Computed values

| compound | symmetry | method | result |
|---|---|---|---|
| CuAlTe2 | P-4m2 | r2SCAN+rVV10 | volume per atom 27.0 Å³ per atom |
| Cr4Al | R-3m, no. 166 | r2SCAN meta-GGA | ρ 5.91 g/cm3; formation energy ΔEcp relative to the most competing phases -21 meV atom⁻¹; cohesion energy 3.62 eV/atom |